tetragonal MoSi$_{2}$Ta$_{2}$ in P4/mbm, #127 by GGA-PBEsol => density of states within about 0.4 eV of the Fermi level 0.590 states/eV per atom
tetragonal Al$_{4}$NiPt$_{3}$ in P4/mmm, #123, Ag$_\text{Pt}$ (14-fold site), 1 of 12 replaced by r2SCAN+rVV10 => density of states within about 0.4 eV of the Fermi level 0.337 states/eV per atom
tetragonal NiRuY$_{2}$ (110) surface in P4/mmm, #123, 11.9 Å thin film by HSE06 hybrid DFT => work function 3.36 eV
Fe8Co6MnNi in Fmmm by r2SCAN meta-GGA => mean distance from Mn to its 14 nearest neighbours 2.637 Å
tetragonal FePd$_{2}$RuSc$_{4}$ in P4/mmm, #123 by DFT-LDA (remark: doubtful: it includes the strain energy of another functional's geometry) => energy of mixing from Sc2RuPd and Sc2FePd in the P4/mmm structure 5.936 meV/atom
tetragonal CdLiPSe$_{4}$ in I$\bar{4}$, #82, V$_\text{P}$[0], 35-site supercell by r2SCAN50 => calculated gap between filled and empty levels 3.520 eV, net spin moment of the cell 1 μB, largest spin moment on one atom 0.301 μB
rhombohedral Co$_{2}$MoSi$_{3}$ (11$\bar{2}$0) surface in R3m, #160, 3.8 Å thin film by HSE06 hybrid DFT => calculated band gap 0.00 eV
monoclinic Bi$_{4}$GeSe$_{8}$Sn in Cm, #8 by PET-MAD-S 1.6+D3(BJ) (machine-learned potential) (remark: without LO-TO splitting) => highest zone-center phonon frequency 206 cm-1
monoclinic Ag$_{5}$Cu (010) surface in Cm, #8, 8.5 Å thin film by r2SCAN meta-GGA => work function 4.13 eV
trigonal BiCaMg$_{2}$P (11$\bar{2}$0) surface in P3m1, #156, 6.7 Å thin film by r2SCAN meta-GGA => electron affinity 3.45 eV
monoclinic FeLiO$_{6}$Sn$_{2}$ in C2/c, #15 by r2SCAN meta-GGA (remark: not the ground state; doubtful) => hole mass (harmonic mean over directions) 4.706 m_e
cubic Ag$_{4}$O$_{4}$STe in P2$_{1}$3, #198 by TM => calculated widest gap near the Fermi level 1.049 eV, calculated gap between filled and empty levels 1.049 eV
A15 SbV$_{3}$ by BEEF-vdW => density of states within about 0.4 eV of the Fermi level 0.878 states/eV per atom
Li2TeS3 in P21/c, (001) surface, 7.7 Å film by HSE06 hybrid DFT => electron affinity 4.08 eV
monoclinic BeCdS$_{4}$Zn$_{2}$ in Cm, #8, P$_\text{S}$ (site 1 of 8), 1 of 16 replaced by r2SCAN meta-GGA => lattice constant a 25.40 Å, lattice constant b 3.768 Å, lattice constant c 6.580 Å, mean distance from the doped site to its 4 nearest neighbours 2.398 Å, change in volume per atom -0.126 %
hexagonal Zn$_{3}$Zr in P6$_{3}$/mmc, #194 by DFT-LDA => density of states within about 0.4 eV of the Fermi level 0.403 states/eV per atom
orthorhombic Ag$_{3}$MnPt$_{5}$ in Imm2, #44 by r2SCAN meta-GGA (remark: doubtful: it includes the strain energy of another functional's geometry) => energy of mixing from MnPt8 and MnAg8 in the I4/mmm structure 16.34 meV/atom
trigonal Al$_{2}$AsSb in P3m1, #156 by r2SCAN+D3(BJ)+SOC (remark: doubtful: it includes the strain energy of another functional's geometry) => formation energy -0.37 eV/atom
monoclinic GeO$_{4}$Ti (110) surface in C2/m, #12, 10.5 Å thin film by HSE06 hybrid DFT => mean distance to the nearest neighbour 1.842 Å, distance between the film's outermost nuclei 9.331 Å, shortest distance between two atoms 1.768 Å
rhombohedral Bi$_{2}$PbS$_{4}$ in R$\bar{3}$m, #166, 2D sheet, 1 ML by PET-OMAD-S (machine-learned potential) (remark: doubtful: it includes the strain energy of another functional's geometry) => formation energy -0.43 eV/atom
trigonal C$_{2}$TiW in P31m, #157, Mn$_\text{Ti}$ (3-fold site), 1 of 9 replaced by r2SCAN+rVV10 => density of states within about 0.4 eV of the Fermi level 0.427 states/eV per atom
TaWC in P-3m1 by WC => formation energy -0.35 eV/atom
tetragonal Al$_{3}$Ni$_{2}$Ta (110) surface in P4/mmm, #123, 4.0 Å thin film by HSE06 hybrid DFT => calculated band gap 0.00 eV
LaCu2, (110) film, about 13 Å thick, with Ge for the outermost Cu by GGA-PBEsol => mean distance to the nearest neighbour 2.607 Å, height between the outermost atoms 11.29 Å, distance from a replaced site to the nearest atom of the rest of the film 2.385 Å